Within r2SCAN+D3(BJ), P substituting for S in Mo2SSe2Te (P-6m2) (25% P) (remark: doubtful) is found to have a net spin moment of the cell of 0.168 μB and a largest spin moment on one atom of 0.040 μB.

Arsenic substituting for sulfur (site 1 of 5) in Hg1 S5 Se2 Zn6 (Cm) (substituted fraction x = 1/15) was studied in mTASK (remark: doubtful), where its net spin moment of the cell equals 0.346 μB and its largest spin moment on one atom equals 0.088 μB.

Bromine substituting for germanium in half-Heusler TiPtGe (F-43m) (substituted fraction x = 1/8) was studied in r2SCAN+rVV10 (remark: doubtful: the moment doesn't fit the electron count, so bands are partly filled on this k-mesh), where its net spin moment of the cell equals 0.778 μB and its largest spin moment on one atom equals 0.092 μB.

Mo substituting for Ga in Ga2Te5 (I4/m) (1 in 8) was studied in PBEsol (remark: doubtful: the moment doesn't fit the electron count, so bands are partly filled on this k-mesh), where its net spin moment of the cell equals 1.296 μB and its largest spin moment on one atom equals 0.847 μB.

A neutral vacant zirconium site (site 2 of 2) in Ge1 O8 Ti1 Zr2 (Cmm2) (24-atom simulation cell) was studied in LDA, where its net spin moment of the cell equals 4 μB and its largest spin moment on one atom equals 0.887 μB.

Within HSE06+D3(BJ), germanium substituting for gallium (site 6 of 8) in ordered GaTe0.125Se0.625S0.25 (P1) (substituted fraction x = 1/16) (remark: doubtful) is found to have a net spin moment of the cell of 0.500 μB and a largest spin moment on one atom of 0.047 μB.

Hafnium substituting for indium in Al1 In1 Te4 Zn1 (I-4) (substituted fraction x = 1/5) was studied in CAM-B3LYP, where its net spin moment of the cell equals 1 μB and its largest spin moment on one atom equals 0.623 μB.

Within r2SCAN+D3(BJ), fluorine substituting for oxygen (site 4 of 6) in O3 V1 (C2/m) (substituted fraction x = 1/24) is found to have a net spin moment of the cell of 4.998 μB and a largest spin moment on one atom of 0.826 μB.

Within r2SCAN, tellurium substituting for bromine (4-fold site) in CsBr3 (caesium tribromide) (Pnma) (substituted fraction x = 1/24) is found to have a net spin moment of the cell of 1 μB and a largest spin moment on one atom of 0.376 μB.

Within r2SCAN+D3(BJ), Sc substituting for Nb in ilmenite-type LiNbO3 (R-3) (1 in 8) is found to have a net spin moment of the cell of 2 μB and a largest spin moment on one atom of 0.475 μB.

Within r2SCAN, iridium substituting for tantalum in wolframite-type scandium orthotantalate (P2/c) (x_Ir = 12.5%) is found to have a net spin moment of the cell of 2 μB and a largest spin moment on one atom of 0.931 μB.

Within LDA+U, copper substituting for magnesium in huanzalaite (magnesium wolframate) (x_Cu = 25%) is found to have a net spin moment of the cell of 1 μB and a largest spin moment on one atom of 0.724 μB.